We ran HSE06 with spin–orbit coupling on electrons in Cu2GaBS4 [I-4] and found that its maximum S²σ/τ at 300 K for abs(S) ≥ 100 μV/K is 13 ×10¹⁰ W/(m K² s).

When valence-band holes in NiGeS$_3$ [No. 12] is calculated with r2SCAN with spin–orbit coupling (remark: The undoped crystal's own electrons and holes change the coefficient by 10 μV/K or more up to 10¹⁹ per cm³ at 900 K, and the second set's often at heavier doping and lower temperature too. Those values, of which some even have their sign reversed, hang on the gap, and on giving electrons and holes the same relaxation time. r2SCAN usually makes a gap too narrow), the peak τ-scaled power factor σS²/τ at 300 K is 12 ×10¹⁰ W/(m K² s), the peak τ-scaled power factor σS²/τ at 600 K is 18 ×10¹⁰ W/(m K² s) and the peak τ-scaled power factor σS²/τ at 900 K is 19 ×10¹⁰ W/(m K² s).

When CB electrons in Cu$_2$MgSiSeS$_3$ [No. 8] is calculated with r2SCAN with spin–orbit coupling, the peak τ-scaled power factor σS²/τ at 300 K is 13 ×10¹⁰ W/(m K² s), the peak τ-scaled power factor σS²/τ at 600 K is 39 ×10¹⁰ W/(m K² s) and the peak τ-scaled power factor σS²/τ at 900 K is 63 ×10¹⁰ W/(m K² s).

When holes in Hf2SeS3 [P-3m1] is calculated with r2SCAN with spin–orbit coupling (remark: The undoped crystal's own electrons and holes change the coefficient by 10 μV/K or more up to 10¹⁸ per cm³ at 900 K, and the second set's often at heavier doping and lower temperature too. Those values hang on the gap, and on giving electrons and holes the same relaxation time. r2SCAN usually makes a gap too narrow. HSE06 gives these bands a gap of 1.44 eV), the peak τ-scaled power factor σS²/τ at 300 K is 14 ×10¹⁰ W/(m K² s), the peak τ-scaled power factor σS²/τ at 600 K is 32 ×10¹⁰ W/(m K² s) and the peak τ-scaled power factor σS²/τ at 900 K is 49 ×10¹⁰ W/(m K² s).

When valence-band holes in magnesium palladium fluoride (MgPdF$_6$) [No. 148] is calculated with HSE06 with spin–orbit coupling (remark: The holes are so heavy that they may hop rather than move in bands, which the calculation assumes), the peak τ-scaled power factor σS²/τ at 300 K is 19 ×10¹⁰ W/(m K² s), the peak τ-scaled power factor σS²/τ at 600 K is 21 ×10¹⁰ W/(m K² s) and the peak τ-scaled power factor σS²/τ at 900 K is 21 ×10¹⁰ W/(m K² s).

When holes in Ti2FeNiSb2 [R3m] is calculated with r2SCAN with spin–orbit coupling (remark: The undoped crystal's own electrons and holes change the coefficient by 10 μV/K or more up to 10¹⁹ per cm³ at 900 K, and the second set's often at heavier doping and lower temperature too. Those values hang on the gap, and on giving electrons and holes the same relaxation time. HSE06 gives these bands a gap of 1.50 eV), the maximum S²σ/τ at 300 K for abs(S) ≥ 100 μV/K is 16 ×10¹⁰ W/(m K² s).

We ran HSE06 with spin–orbit coupling on valence-band holes in CoSbP [No. 14] and found that its maximum S²σ/τ at 300 K for abs(S) ≥ 100 μV/K is 7.4 ×10¹⁰ W/(m K² s) and its maximum S²σ/τ at 600 K for abs(S) ≥ 100 μV/K is 27 ×10¹⁰ W/(m K² s).

We ran r2SCAN with spin–orbit coupling on valence-band holes in BaSeS$_2$ [No. 113] and found that its peak τ-scaled power factor σS²/τ at 300 K is 10 ×10¹⁰ W/(m K² s), its peak τ-scaled power factor σS²/τ at 600 K is 28 ×10¹⁰ W/(m K² s) and its peak τ-scaled power factor σS²/τ at 900 K is 36 ×10¹⁰ W/(m K² s).

When valence-band holes in copper zinc indium sulfide (Cu$_2$ZnIn$_2$S$_5$) [No. 8] is calculated with r2SCAN with spin–orbit coupling (remark: The undoped crystal's own electrons and holes change the coefficient by 10 μV/K or more up to 10¹⁹ per cm³ at 600 K and up to 10²⁰ at 900 K, and the second set's often at heavier doping and lower temperature too. Those values, of which some even have their sign reversed, hang on the gap, and on giving electrons and holes the same relaxation time. r2SCAN usually makes a gap too narrow. HSE06 gives these bands a gap of 1.17 eV), the peak τ-scaled power factor σS²/τ at 300 K is 7.0 ×10¹⁰ W/(m K² s), the peak τ-scaled power factor σS²/τ at 600 K is 12 ×10¹⁰ W/(m K² s) and the peak τ-scaled power factor σS²/τ at 900 K is 19 ×10¹⁰ W/(m K² s).

We ran HSE06 with spin–orbit coupling on CB electrons in Y(NO$_3$)$_3$ [No. 14] and found that its peak τ-scaled power factor σS²/τ at 300 K is 4.8 ×10¹⁰ W/(m K² s), its peak τ-scaled power factor σS²/τ at 600 K is 7.2 ×10¹⁰ W/(m K² s) and its peak τ-scaled power factor σS²/τ at 900 K is 7.6 ×10¹⁰ W/(m K² s).

We ran r2SCAN with spin–orbit coupling on CB electrons in LaYCu$_2$O$_2$Se$_2$ [No. 99] and found that its peak τ-scaled power factor σS²/τ at 300 K is 8.9 ×10¹⁰ W/(m K² s), its peak τ-scaled power factor σS²/τ at 600 K is 28 ×10¹⁰ W/(m K² s) and its peak τ-scaled power factor σS²/τ at 900 K is 47 ×10¹⁰ W/(m K² s).

When CB electrons in In$_2$GeTe$_4$ [No. 82] is calculated with HSE06 with spin–orbit coupling, the peak τ-scaled power factor σS²/τ at 300 K is 19 ×10¹⁰ W/(m K² s), the peak τ-scaled power factor σS²/τ at 600 K is 46 ×10¹⁰ W/(m K² s) and the peak τ-scaled power factor σS²/τ at 900 K is 69 ×10¹⁰ W/(m K² s).

When CB electrons in NaAsS$_2$ [No. 14] is calculated with r2SCAN with spin–orbit coupling, the peak τ-scaled power factor σS²/τ at 300 K is 7.4 ×10¹⁰ W/(m K² s), the peak τ-scaled power factor σS²/τ at 600 K is 20 ×10¹⁰ W/(m K² s) and the peak τ-scaled power factor σS²/τ at 900 K is 36 ×10¹⁰ W/(m K² s).

We ran r2SCAN with spin–orbit coupling on CB electrons in Sb$_2$O$_5$ [No. 15] and found that its peak τ-scaled power factor σS²/τ at 300 K is 2.1 ×10¹⁰ W/(m K² s), its peak τ-scaled power factor σS²/τ at 600 K is 5.7 ×10¹⁰ W/(m K² s) and its peak τ-scaled power factor σS²/τ at 900 K is 10 ×10¹⁰ W/(m K² s).

When CB electrons in Sr$_4$As$_2$O [No. 139] is calculated with HSE06 with spin–orbit coupling, the peak τ-scaled power factor σS²/τ at 300 K is 2.6 ×10¹⁰ W/(m K² s), the peak τ-scaled power factor σS²/τ at 600 K is 6.7 ×10¹⁰ W/(m K² s) and the peak τ-scaled power factor σS²/τ at 900 K is 14 ×10¹⁰ W/(m K² s).

When CB electrons in strontium tin telluride (SrSnTe$_2$) [No. 123] is calculated with r2SCAN with spin–orbit coupling (remark: The undoped crystal's own electrons and holes change the coefficient by 10 μV/K or more up to 10¹⁸ per cm³ at 600 K and up to 10¹⁹ at 900 K, and the second set's often at heavier doping and lower temperature too. Those values hang on the gap, and on giving electrons and holes the same relaxation time. r2SCAN usually makes a gap too narrow. HSE06 gives these bands a gap of 0.50 eV), the maximum S²σ/τ at 300 K for abs(S) ≥ 100 μV/K is 3.4 ×10¹⁰ W/(m K² s) and the maximum S²σ/τ at 600 K for abs(S) ≥ 100 μV/K is 73 ×10¹⁰ W/(m K² s).

We ran r2SCAN with spin–orbit coupling on CB electrons in yttrium copper tin sulfide (Y$_3$CuSnS$_7$) [No. 173] and found that its peak τ-scaled power factor σS²/τ at 300 K is 9.7 ×10¹⁰ W/(m K² s), its peak τ-scaled power factor σS²/τ at 600 K is 21 ×10¹⁰ W/(m K² s) and its peak τ-scaled power factor σS²/τ at 900 K is 26 ×10¹⁰ W/(m K² s).

We ran HSE06 with spin–orbit coupling on CB electrons in calcium platinum oxide (Ca$_2$PtO$_4$) [No. 65] and found that its peak τ-scaled power factor σS²/τ at 300 K is 18 ×10¹⁰ W/(m K² s), its peak τ-scaled power factor σS²/τ at 600 K is 35 ×10¹⁰ W/(m K² s) and its peak τ-scaled power factor σS²/τ at 900 K is 44 ×10¹⁰ W/(m K² s).

When CB electrons in barium yttrium silver telluride (BaYAgTe$_3$) [No. 63] is calculated with HSE06 with spin–orbit coupling, the peak τ-scaled power factor σS²/τ at 300 K is 3.8 ×10¹⁰ W/(m K² s), the peak τ-scaled power factor σS²/τ at 600 K is 11 ×10¹⁰ W/(m K² s) and the peak τ-scaled power factor σS²/τ at 900 K is 19 ×10¹⁰ W/(m K² s).

We ran r2SCAN with spin–orbit coupling on valence-band holes in anorpiment (As$_2$S$_3$) [No. 2] and found that its peak τ-scaled power factor σS²/τ at 300 K is 5.6 ×10¹⁰ W/(m K² s), its peak τ-scaled power factor σS²/τ at 600 K is 12 ×10¹⁰ W/(m K² s) and its peak τ-scaled power factor σS²/τ at 900 K is 16 ×10¹⁰ W/(m K² s).

When holes in (NH4)2NaInF6 [Fm-3m] is calculated with r2SCAN with spin–orbit coupling (remark: The holes are so heavy that they may hop rather than move in bands, which the calculation assumes), the peak τ-scaled power factor σS²/τ at 300 K is 22 ×10¹⁰ W/(m K² s), the peak τ-scaled power factor σS²/τ at 600 K is 25 ×10¹⁰ W/(m K² s) and the peak τ-scaled power factor σS²/τ at 900 K is 25 ×10¹⁰ W/(m K² s).

When valence-band holes in ordered Cs$_{0.5}$Li$_{0.5}$NH$_2$SO$_3$ [No. 2] is calculated with r2SCAN with spin–orbit coupling (remark: The holes are so heavy that they may hop rather than move in bands, which the calculation assumes), the peak τ-scaled power factor σS²/τ at 300 K is 4.8 ×10¹⁰ W/(m K² s), the peak τ-scaled power factor σS²/τ at 600 K is 5.8 ×10¹⁰ W/(m K² s) and the peak τ-scaled power factor σS²/τ at 900 K is 5.6 ×10¹⁰ W/(m K² s).

When CB electrons in ordered CdSnSb$_{1.5}$P$_{0.5}$ [No. 5] is calculated with HSE06 with spin–orbit coupling, the peak τ-scaled power factor σS²/τ at 300 K is 1.9 ×10¹⁰ W/(m K² s), the peak τ-scaled power factor σS²/τ at 600 K is 8.0 ×10¹⁰ W/(m K² s) and the peak τ-scaled power factor σS²/τ at 900 K is 21 ×10¹⁰ W/(m K² s).

We ran HSE06 with spin–orbit coupling on valence-band holes in Ba$_2$SrCaSb$_2$O [No. 71] and found that its peak τ-scaled power factor σS²/τ at 300 K is 4.6 ×10¹⁰ W/(m K² s), its peak τ-scaled power factor σS²/τ at 600 K is 10 ×10¹⁰ W/(m K² s) and its peak τ-scaled power factor σS²/τ at 900 K is 15 ×10¹⁰ W/(m K² s).